First-principles data

## ferroelectric Pca2_1 Hf0.5Zr0.5O2(001) film sandwiched between Mo(110) electrodes under short-circuit conditions, 8 cation planes thick, ordered alloy, bcc Mo strained to fit the film, abrupt single-domain model, polarization counted from cubic fluorite, with Ta in place of all the outermost cations and 1/2 O added for each outermost cation at its top interface, at the top electrode
r2SCAN+rVV10 results
remark: this method missed its lab check; includes any change in the interface's bonding
ferroelectric modulation of the electron barrier height (polarisation away from minus towards the electrode): 0.79 eV
thick-film-scaled ΔΦ_B for electrons (P away from electrode − P toward electrode): 0.87 eV
λ_eff: 0.071 Å

## amorphous SiO2 with 4.1 OH per nm², gain peak (mostly the bend of OH bonded to Hf and Si) in the infrared difference spectrum (after less before, reacting groups only, field normal to the surface, 20 cm-1 line width) of the step O-H* + HfCl4 → O-HfCl3* + HCl, 1.5 nm² cell
r2SCAN+rVV10 results
remark: not checked against measurements; one small patch, and a learned potential made the glass; the product may have lower forms
IR intensity gain per cell, expressed as a single line of equal peak height: 89 km/mol

## Ni2Si (nickel silicide) in Pnma, chlorine dopant on a nickel site (Cl_{Ni}), Ni 4c site with nearest-neighbor Si at 2.32 Å
RPBE results
remark: not checked against measurements
formation energy relative to the most stable Cl site in the extreme Ni-rich limit, where a native defect has zero formation energy: 2.40 eV
formation energy relative to the most stable Cl site in the extreme Si-rich limit, where a native defect has zero formation energy: 0.00 eV
formation energy relative to the most stable Cl site, at the midpoint of the chemical potential range: 0.87 eV

## amorphous In-Ga-Zn oxide (In:Ga:Zn = 10:1:1), O atom (bonded to 3 In and 1 Zn; 3.47 Å from the defect) at an O vacancy (charge 0; the missing O was bonded to 3 In; nearest metals In at 1.8 Å, In at 1.8 Å, In at 3.0 Å, In at 3.2 Å and In at 3.5 Å)
HSE06 on r2SCAN geometries results
remark: such values missed their lab check; a learned potential made the glass
C_Q (e²qQ/h) of ¹⁷O: 3.31 MHz